Simulation summary

Sr4Cu3NiGe2Si2 [#42] was studied in MACE-MPA-0 (machine-learned potential), where its arithmetic mean of the Voigt and Reuss shear moduli equals 25.61 GPa, its polycrystalline Young's modulus (Hill) equals 62.55 GPa, its highest zone-center phonon frequency of the computed cell equals 239.2 1/cm, its Poisson's ratio νH in the Hill approximation equals 0.221, its longitudinal wave speed cL in a polycrystal equals 3.813 km/s and its vt (polycrystal) equals 2.281 km/s.
An Al atom occupying a Si lattice site (site 2 of 4) in Ba2Mg3Si4 [#2] (1 in 16) was studied in rMS-RPBEl, where its near-Fermi-level density of states (DOS, window half-width ≈ 0.4 eV) equals 0.240 states/eV per atom.
Within PET-OMat-S (machine-learned potential), FeRh4Si2 [#166] is found to have an average volume per atom of 13.9 A^3/atom.
Within r2SCAN, Co8Al [#139] is found to have a near-Fermi-level density of states (DOS, window half-width ≈ 0.2 eV) of 0.605 states/eV per atom, a spin polarisation near the Fermi level of -53.02 % and a maximum spin magnetic moment on a single atom of 1.834 μ_B.
Within PBEsol, the (110) surface of K2LiGaAs2 [Cmce] (9.6 Å film) is found to have an electron affinity χ of 2.37 eV.
the Ag7Al (100) surface [#139] (4.0 Å film) was studied in EV93, where its near-Fermi-level density of states (DOS, window half-width ≈ 0.2 eV) equals 0.343 states/eV per atom.
Within PBEsol+D3(BJ), a neutral Zn vacancy (site 2 of 2) in Mg3Zn4O7 [Imm2] (28-atom cell, from the pure elements) (remark: doubtful: it includes the strain energy of another functional's geometry) is found to have an E_form of 6.47 eV.
Sn substituting for Al in La2PtAl [R3m] (1 in 8) was studied in r2SCAN, where its unit-cell edge length a equals 4.593 angstrom, its lattice parameter c equals 16.94 angstrom, its avg. dopant–NN distance (3 neighbors) equals 2.811 angstrom and its relative change in mean atomic volume equals 1.210 %.
Within r2SCAN, Cs2InCrI6 [Fm-3m] (remark: not the ground state) is found to have a maximum spin magnetic moment on a single atom of 3.269 μ_B.
The (110) surface of YAlC [Cmcm] (13.0 Å film) was studied in HISS, where its theoretical band-gap energy equals 0.00 eV.
Within PBEsol, MgBiO3 [#146] is found to have an arithmetic mean of the Voigt and Reuss shear moduli of 54.62 GPa, a polycrystalline Young's modulus (Hill) of 141.7 GPa, an elastic tensor component C11 of 206.5 GPa and an elastic tensor component C12 of 100.1 GPa.
MnPd2Pt2Zn3 [Pmmm] was studied in HISS, where its theoretical band-gap energy equals 0.00 eV.
Within r²SCAN+SOC, a Nb atom occupying a Ti lattice site in TiTaGe [#157] (1 in 9) is found to have a near-Fermi-level density of states (DOS, window half-width ≈ 0.4 eV) of 0.754 states/eV per atom.
A neutral Pd vacancy (8-fold site) in Ca2ScPd3As4 [P-4m2] (40-atom cell, from the pure elements) was studied in PBEsol, where its E_form equals 1.62 eV.
Within PBEsol, a Ge atom occupying a Bi lattice site in SrBi2O6 [#162] (1 in 6) is found to have a total spin moment ms of the cell of 1 μ_B and a maximum spin magnetic moment on a single atom of 0.143 μ_B.
Within r2SCAN, a Mo atom occupying a Nb lattice site in C15 NbCo2 (1 in 8) is found to have a near-Fermi-level density of states (DOS, window half-width ≈ 0.4 eV) of 1.461 states/eV per atom.
Within PET-OMat-S (machine-learned potential), a Ni atom occupying a Pt lattice site (site 1 of 3) in Pt5Al [#65] (1 in 30) is found to have a ΔE_sub of -0.14 eV.
BaMgBiH [#129] was studied in HSE06, where its formation energy per atom equals -0.75 eV/atom.
An Al atom occupying a Si lattice site (next to 1 C) in Si6CGe5 [#21] (1 in 12) was studied in optB88-vdW, where its theoretical energy gap between occupied and unoccupied states equals 0.000 eV.
Pd3CuAgSb [#6] was studied in PBEsol, where its theoretical band-gap energy equals 0.00 eV.
A neutral vacant Sn site in RbSnBi [#186] (24-atom cell, from the pure elements) was studied in SevenNet-l3i5 (machine-learned potential), where its E_form equals 0.63 eV.
Within r2SCAN, the Bi2AsTe (10-10) surface [#166] (5.2 Å film) is found to have a surface energy of 0.22 J/m2.
the WCoNi2 (100) surface [#139] (5.2 Å film) was studied in HSE06, where its theoretical band-gap energy equals 0.00 eV.
Within PBEsol+DMFT, TaNi2Si2 [#69] is found to have a largest long-lived d-shell local moment in the paramagnetic state of 0.032 μ_B, a maximum instantaneous local moment of a d shell of 0.944 μ_B and a quasiparticle mass enhancement of 1.107.